Calculated properties

- OsKCs$_2$O$_6$ (space group No. 31): r²SCAN (remark: the magnetic order is undecided) largest atomic magnetic moment 0.79 Bohr magnetons, J$_s$ 0.06 T, energetic preference for ferromagnetism over the lowest-lying alternative ordering 0.0 meV per magnetic atom
- Mn3GeP4 (space group Cm): r²SCAN largest atomic magnetic moment 3.67 Bohr magnetons, J$_s$ 0.00 T, magnitude of the spin polarization at the Fermi level 0.00 %, energetic preference for ferromagnetism over the lowest-lying alternative ordering -13 meV per magnetic atom